Within rigid-ion Morse (force field), MgZnO2 (P4/mmm) (-1.5% biaxial strain in the (100) plane) is found to have a mean atomic volume of 9.1 A^3/atom. Within vdW-DF-cx, CaSn3O4 (Cm) is found to have a mean atomic volume of 16.8 A^3/atom.